Calculated properties

formula & symmetry & system & functional & remark & result \\
\hline
Sr$_2$NdRuO$_6$ & C2/m, #12 & - & r²SCAN+rVV10 & - & ΔE$_f$ -2.69 eV/atom \\
GeIrO$_4$ & Cmmm, #65 & - & r²SCAN & - & average volume per atom 10.1 A^3/atom \\
(12$\bar{3}$1)-oriented Li$_3$Ag$_3$Sn surface & P6$_3$/m, #176 & - & r²SCAN+rVV10 & - & E$_{vac}$ − E$_F$ 3.95 eV \\
Ag$_{16}$Ga$_{15}$AsTe$_8$S$_{24}$ & P1, #1 & - & r²SCANh & - & average volume per atom 23.6 A^3/atom \\
Cu$_2$CdSiS$_4$ & Pmn2$_1$, #31 & hydrogen interstitial defect & r²SCAN, against HSE06's band edges & - & E$_C$ − E$_D$ 1.11 eV; ionisation energy of the defect's deepest level with respect to the closer band edge 1.11 eV; acceptor ionization energy 1.23 eV; formation energy of H_i⁺ at the VBM 0.84 eV \\
γ-Ca2SiO4 & Pnma & interstitial F & r²SCAN & may include the filling of a band & interstitial fluorine binding energy 1.33 eV \\
Ta$_3$Ga & P4$_2$/n, #86 & - & r²SCAN & - & modulus of rigidity 80 GPa; elastic modulus (E) 211 GPa \\
Ta$_5$N$_6$ & P6$_3$/mcm, #193 & - & r²SCAN & - & modulus of rigidity 179 GPa; elastic modulus (E) 449 GPa \\
Y$_2$Rh$_9$B$_6$ & P6/mmm, #191 & - & r²SCAN & - & B$_0$ 220 GPa \\
trirutile CuTa$_2$O$_6$ & - & - & r²SCAN & - & ΔE$_f$ -2.53 eV/atom \\
Li$_3$OCl & Pm$\bar{3}$m, #221 & neutral missing lithium atom, Li-rich limit & r²SCAN & - & energy of formation 4.12 eV \\
CuHg$_2$InSe$_4$ & I$\bar{4}$2m, #121 & neutral missing copper atom & r²SCAN & - & net magnetic moment of the vacancy supercell relative to the pristine supercell 0.00 Bohr magnetons \\
GaGeTe & R-3m & - & HSE06 & - & theoretical direct band gap 0.96 eV \\
Bi4Cu4W7O29(SO3) & P1 & - & r²SCAN & - & calculated density 7.64 g/cm^3; decomposition energy ΔE$_d$ (compound minus competing phases) 71 meV/atom; cohesion energy 5.41 eV/atom; D(E$_F$) 0.23 per eV per atom \\
La10S19 & P42/n & - & r²SCAN+rVV10 & - & calculated density 4.89 g/cm^3; decomposition energy ΔE$_d$ (compound minus competing phases) 0 meV/atom; cohesion energy 5.72 eV/atom \\
BaLaMgRuO$_6$ & R3, #146 & - & r²SCAN & - & ΔE$_f$ -2.65 eV/atom \\
(2 1 0)-oriented La$_2$Au surface & Pnma, #62 & - & r²SCAN & - & surface formation energy 0.86 J/m² \\
In$_2$GeS & I$\bar{4}$2d, #122 & - & HSE06 & - & theoretical direct band gap 0.68 eV; bandgap calculated with spin–orbit coupling (SOC) 0.66 eV \\
K$_2$Sn(SO$_4$)$_2$ & R$\bar{3}$m, #166 & - & r²SCAN & - & theoretical E$_g$ 4.41 eV \\
Cd$_2$ZnSe$_3$ & Imm2, #44 & - & G0W0@r²SCAN (with r²SCAN's spin-orbit coupling added) & - & smallest direct bandgap in single-shot GW (G₀W₀) with spin–orbit effects 1.82 eV; lowest direct bandgap relative to the fundamental bandgap (one-shot GW with spin-orbit interaction) 0.00 eV \\
Sn3WO6 & C2/c & interstitial Ag & the study of a defect (r²SCAN+rVV10, against HSE06's band edges) & - & energy of formation of the defect with the Fermi energy at the gap centre, in the growth limit that favours it 0.20 eV; formation energy of the interstitial with the Fermi level at midgap, referenced to the pure element 0.20 eV \\
MnNi2 & P4/mmm & - & r²SCAN & - & calculated density 8.37 g/cm^3; decomposition energy ΔE$_d$ (compound minus competing phases) 21 meV/atom; cohesion energy 4.39 eV/atom; D(E$_F$) 0.47 per eV per atom \\
SrNb$_8$O$_{14}$ & Pbam, #55 & hydrogen interstitial defect & the study of a defect (r²SCAN, against HSE06's band edges) & - & energy of formation of the defect with the Fermi energy at the gap centre, in the growth limit that favours it -0.23 eV \\
CdBe$_4$Te$_5$ & I$\bar{4}$m2, #119 & - & r²SCAN+rVV10 & - & modulus of rigidity 32 GPa; elastic modulus (E) 81 GPa \\